Computed values

Pt(001) bonded to Hf-terminated SrHfO₃(101) / r²SCAN+rVV10 (remark: this method failed a lab check: a work of adhesion's change between two substrates) / interfacial work of separation 1.84 J/m² / min(W_sep, 2γ_metal) 1.84 J/m² / contact angle θ 105 degrees
Cm ScAl3N4(010) [wurtzite (11-20)] on C2/c Ta2O5(100) / r²SCAN+rVV10 / interfacial work of separation 2.67 J/m² / minimum interfacial distance 1.84 angstrom / interface dipole Δ -2.19 eV
Nb₄N₅(100) grown on Ru(101̄0) / r²SCAN+rVV10 / interfacial work of separation 3.44 J/m² / minimum interfacial distance 2.01 angstrom / contact potential difference Φ(Nb₄N₅) − Φ(Ru) -1.67 eV
Ag(111) bonded to NiGe(011) / r²SCAN+rVV10 / interfacial work of separation 1.92 J/m² / min(W_sep, 2γ_metal) 1.92 J/m² / contact angle θ 57 degrees / vertical distance across the interface 1.97 angstrom
Os(0001) bonded to TaC(001) / r²SCAN+rVV10 / interfacial work of separation 3.82 J/m² / min(W_sep, 2γ_metal) 3.82 J/m² / contact angle θ 87 degrees / vertical distance across the interface 2.12 angstrom
hexagonal Si₃N₄(112̄0) grown on HgCdO₂(010) / r²SCAN+rVV10 / interfacial work of separation 2.93 J/m² / minimum interfacial distance 1.59 angstrom / interface dipole Δ 1.92 eV
Hf₃Si₂(100) grown on CaCN₂(011̄2) / r²SCAN+rVV10 (remark: this method failed a lab check: work of separation) / interfacial work of separation 1.20 J/m²
Sr(101̄1) grown on PtSn(101̄0) / r²SCAN+rVV10 / interfacial work of separation 1.98 J/m² / minimum interfacial distance 2.96 angstrom / contact potential difference Φ(Sr) − Φ(PtSn) -1.94 eV
NbAs₂(201̄) grown on BiInO₃(100) / r²SCAN+rVV10 (remark: this method failed a lab check: work of separation) / interfacial work of separation 1.53 J/m²
P63/mmc AlTi4N3(0001) on P-1 HfZrO4(001) [baddeleyite (001)] / r²SCAN+rVV10 (remark: this method failed a lab check: work of separation) / interfacial work of separation 2.90 J/m²
NiO(100) grown on ZnSe(100) / r²SCAN+rVV10 / interfacial work of separation 0.92 J/m² / minimum interfacial distance 2.02 angstrom / interface dipole Δ -0.75 eV
PbZrO₃(001) grown on Sb₂S₃(100) / r²SCAN+rVV10 / interfacial work of separation 0.43 J/m² / minimum interfacial distance 2.08 angstrom / interface dipole Δ -0.27 eV
I-4 ZnAl2Se4(100) on Pnma Sb2S3(100) / r²SCAN+rVV10 / interfacial work of separation 0.36 J/m² / minimum interfacial distance 2.25 angstrom / interface dipole Δ 0.85 eV
CuGaTe₂(110) grown on RbTbSe₂(101̄4) / r²SCAN+rVV10 / interfacial work of separation 0.42 J/m² / minimum interfacial distance 2.44 angstrom / interface dipole Δ 1.06 eV
CdZnTe₂(100) [zincblende (110)] grown on ZnSnO₃(112̄0) / r²SCAN+rVV10 / interfacial work of separation 0.84 J/m² / minimum interfacial distance 1.88 angstrom / interface dipole Δ -0.80 eV
Pmc21 AlInN2(010) [wurtzite (10-10)] on F-43m GaN(111)A / r²SCAN+rVV10 / interfacial work of separation 2.86 J/m² / minimum interfacial distance 1.94 angstrom / interface dipole Δ 0.65 eV